At the rev-vdW-DF2 level, an ordered monolayer of the carboxylic acid C13H26O2 (R-COOH → RCOO* + ½ H2, R = dodecyl) on unfunctionalized TiN(100) (3.74 molecules/nm², 1 per cell) (remark: this kind of calculation missed its lab check; such changes were mostly too negative) shows a ΔWF upon coating of 0.16 eV.
At the TASK on r2SCAN geometries level, GaAs (space group F-43m) doped with 3.4×10²⁰ cm⁻³ C occupying 1.56% of the As sublattice (periodic dopants in the neutral charge state, lattice vectors of the r2SCAN-relaxed undoped host, spin-orbit effects omitted) (remark: not checked against measurements) shows a cell volume times rms matrix element of the dopant potential between valence states separated by 0.48 Å⁻¹ and lying 0.20 eV from the band edge of 9 eV Å³.
At the PBEsol on rescaled r2SCAN geometries level, the Mn-Mn pair (Mn on Co's site) in Co [Fm-3m] (108-site supercell, 2.60 Å apart, on lattice sites 2.48 Å apart, sharing 4 host neighbours, parallel moments) (remark: the same calculation in r2SCAN missed its lab check on indium's pairs in Cu and Ag) shows a binding energy (positive for attraction) of -0.041 eV.
At the r2SCAN on HSE06 geometries level, the point defect O_i in ZnGaInO4 [P2/m, no. 10] (Ga and Zn ordered in rows, charge -1, spin 1/2, about Cs symmetry, nucleus: Ga with 5 O at 1.82 to 2.09 Å, 3.35 Å from the atom with the most spin) (remark: this charge is never the stable one; the state is in doubt) shows a C_Q(⁶⁹Ga) of 15.9 MHz and a site spin magnetisation (Voronoi-cell integration) of -0.004 electrons.
According to r2SCAN, an O vacancy (charge +1; the missing O was bonded to 2 Ga and 2 Zn; nearest metals Ga at 2.2 Å, Ga at 2.3 Å, Zn at 2.4 Å, Zn at 2.6 Å and Ga at 3.5 Å) in a-GaZnO (Ga:Zn = 2:1) (remark: not checked against measurements; a learned potential made the glass; this form is never the stable one in HSE06) has a square root of the second central moment of the full EPR spectrum due to In, Ga and H hyperfine interactions of 86.6 mT, a square root of the second central moment of the full EPR spectrum due to In, Ga and H hyperfine interactions without the nucleus contributing most of 2.8 mT and a participation ratio P of the spin distribution (~170-atom cell, whole cell = 1) of 0.034.
According to r2SCAN+rVV10, InCl3 adsorbed on bare RuAl(110) (coverage 1.00 per nm², reacted: split into InCl (on Ru) and 2 × Cl (on Al and Ru), 2 In-Cl bonds opened) has a Bader charge of the adsorbate, summed over its original atoms of -1.26 e and a Δφ upon adsorption of -0.12 eV.
At the detailed balance with unit sticking on r2SCAN+rVV10//rev-vdW-DF2 level, CH3CH2CHCH2 on Ir(211) (remark: the same calculation in rev-vdW-DF2 missed its lab check on binding energies) shows a log10 of the desorption rate constant in s⁻¹ at 200 °C of -8.1, a log10 of the desorption rate constant in s⁻¹ at 300 °C of -3.6 and a log10 of the desorption rate constant in s⁻¹ at 400 °C of -0.5.
According to LAK on r2SCAN geometries, an O atom (neighbours Ga at 1.84 Å (which has 4 O), Ga at 1.89 Å (5 O), Ga at 2.03 Å (5 O); H at 1.88 Å; 1.88 Å from the defect) at interstitial H (charge 0; as H on metal; nearest metals Ga at 2.0 Å, Ga at 2.4 Å, Ga at 2.9 Å, Ga at 3.0 Å and Ga at 3.0 Å) in a-GaZnO (Ga:Zn = 5:1) (remark: a learned potential made the glass; this form is never the stable one in HSE06) has a spin-up minus spin-down s-electron count in the atomic PAW sphere of 0.010 electrons and an atomic p spin population (PAW sphere) of 0.128 electrons.
According to HSE06 on r2SCAN+rVV10 geometries, layered hexagonal (held flat) GaN with Y on 16.7% of the cation sites (clamped to the wurtzite phase's (0001) plane at +2% biaxial strain, one quasi-random Ga40Y8N48 cell) (remark: not checked against measurements) has an energy relative to the wz film of 365.8 meV per formula unit.
According to B2GP-PLYP-D3(BJ)//ωB97X-D3(BJ), the gas-phase dissociative ionization e⁻ + Co(MeCp)2 → Co(MeCp) + MeCp⁺ + 2 e⁻ (remark: not checked against measurements; a ground state's spin is unsure) has a thermochemical threshold at 0 K of 11.69 eV.
At the HSE06 ΔSCF on r2SCAN+rVV10 geometries level, an N atom (in C4H13MoN2; bonded to 2 C and Mo; N-C 1.45 to 1.46 Å, N-Mo 1.89 Å) of the adsorbed product of the step O-Mo(NMe2)3* → O-MoH(NMe2)2* + MeN=CH2 (earlier: Mo(NMe2)4 binds at O-H and loses NMe2 as HNMe2) on α-cristobalite SiO2(101) with 4.9 single silanols per nm² (coverage 0.61 per nm²) (remark: its lab check passed, but had no case like this; not fully relaxed in its magnetic state; the product may have lower forms) shows a N 1s core ionization energy (relative to the vacuum level of the surface with no adsorbate, calibrated using one experimental peak) of 404.56 eV.
According to CCSD(T)//PBE0-D3(BJ), the gas-phase reaction BPh3 → BPh2 + Ph (remark: not checked against measurements) has a bond dissociation enthalpy (BDE) at 298 K of 490.4 kJ mol⁻¹.
At the LC-ωPBE-D3(BJ)/SMD//B3LYP-D4 level, H3O⁺-assisted hydrolysis of Si(CH3)2F–OSiH3 (a cluster mimicking low-k organosilica) at the Si–O bond in water (3 added explicit waters, c(etchant) = 1 mol/L, along the associative path) (remark: this method missed its lab check; probably too high, as the hydronium must stay beside the bond) shows a free energy of activation ΔG_act (25 °C, max. rise from reactants or any prior minimum) of 100.1 kJ mol⁻¹ and a common logarithm of the transition-state theory (TST) rate per bond per second in 1 molar etchant at 25 °C of -4.7.
According to optB88-vdW//r2SCAN+rVV10, bis(ethylcyclopentadienyl)ruthenium adsorbed on a full inhibitor layer of acetic acid (bound by AcOH + OH* → C2H3O2* + H2O; 5.4 per nm²), less one molecule per cell, on a-Al2O3 with a surface OH coverage of 7.2 per nm² (slab cell with a surface area of 1.11 nm²) (remark: not checked against measurements; includes a rearrangement of the surface; one patch of a glass that a learned potential made; the reference layer relaxed to a lower form; the slab has a lower form) has a molecular adsorption energy, E(surface + molecule) − E(surface) − E(molecule) of -1.16 eV.
At the harmonic transition-state theory on RPBE//rev-vdW-DF2 level, the reaction SiCl2N(C(CH3)(NCH3))(CH3)* → Me-amd* + SiCl2* on Ni/Si-terminated NiSi(111) (Me-amd: N,N'-dimethylacetamidinate) shows a log10(k_f/s⁻¹) at 200 °C of 8.6, a log10(k_f/s⁻¹) at 300 °C of 9.6, a log10(k_f/s⁻¹) at 400 °C of 10.2 and a log10 of the reverse reaction rate per site in s⁻¹ at unit coverages and 300 °C of 1.4.
According to r2SCAN+rVV10//rev-vdW-DF2, the surface reaction Zn(acac)(ads) → Zn(ads) + acac(ads) on Ni(111) (acac: acetylacetonate) (remark: this method puts whole depositions too far uphill) has a reaction energy relative to isolated adsorbed species, without coadsorbate interactions of -0.04 eV.